Computed values

RuOsTe4 (space group P212121) by r2SCAN+rVV10 -> shear modulus 86 GPa, Young's modulus 211 GPa
Mn5Rh4Au4Si (space group Cmmm) by r2SCAN meta-GGA -> shear modulus 61 GPa, Young's modulus 162 GPa
Nb4WCN4 (space group C2) by r2SCAN meta-GGA -> shear modulus 235 GPa, Young's modulus 574 GPa
MgGe2SeCl4 (space group P3m1) by r2SCAN meta-GGA -> shear modulus 8 GPa, Young's modulus 21 GPa
Si4N5 (space group C2/m) by DFT (PBEsol) -> shear modulus 98 GPa, Young's modulus 251 GPa
Hf2Ta6C7 (space group P4332) by r2SCAN meta-GGA -> shear modulus 185 GPa, Young's modulus 448 GPa
CsIr2Si2 (space group I4/mmm) by r2SCAN+rVV10 -> shear modulus 36 GPa, Young's modulus 87 GPa
Co3ZnSn2 (space group P6/mmm) by r2SCAN meta-GGA -> shear modulus 53 GPa, Young's modulus 138 GPa
Zr7AgGa2 (space group P4/mmm) by DFT (PBEsol) -> shear modulus 51 GPa, Young's modulus 133 GPa
WMoNi2P4 (space group P-6m2) by r2SCAN meta-GGA -> shear modulus 101 GPa, Young's modulus 259 GPa
Co3NiPt5 (space group Imm2) by r2SCAN meta-GGA -> shear modulus 93 GPa, Young's modulus 246 GPa
Ti2Ir2SnS (space group I-42d) by r2SCAN meta-GGA -> shear modulus 59 GPa, Young's modulus 157 GPa
Sc10Zr5Ru10Ag9Si (space group I4) by DFT (PBEsol) -> shear modulus 61 GPa, Young's modulus 160 GPa
PbUO4 (space group Pbcm) by r2SCAN meta-GGA -> shear modulus 34 GPa, Young's modulus 90 GPa
huebnerite MnWO4 by r2SCAN+U -> shear modulus 55 GPa, Young's modulus 145 GPa
Ge11Si5O32 (space group Cmmm) by r2SCAN meta-GGA -> shear modulus 169 GPa, Young's modulus 419 GPa
Ta2NbC3 (space group Cmcm) by r2SCAN meta-GGA -> shear modulus 223 GPa, Young's modulus 546 GPa
Cs4In3AlSi2P8 (space group P222) by r2SCAN+rVV10 -> shear modulus 21 GPa, Young's modulus 52 GPa
MnP-type FeP (space group Pnma) by r2SCAN meta-GGA -> shear modulus 146 GPa, Young's modulus 340 GPa
HfPt6Ag (space group P4/mmm) by r2SCAN meta-GGA -> shear modulus 79 GPa, Young's modulus 213 GPa
YThRu2 (space group Amm2) by r2SCAN meta-GGA -> shear modulus 22 GPa, Young's modulus 62 GPa
spinel V3O4 by r2SCAN meta-GGA -> shear modulus 60 GPa, Young's modulus 164 GPa
Ca13Al14 (space group C2/m) by r2SCAN meta-GGA -> shear modulus 29 GPa, Young's modulus 71 GPa
NiAs-type BeTe by r2SCAN+rVV10 -> shear modulus 17 GPa, Young's modulus 48 GPa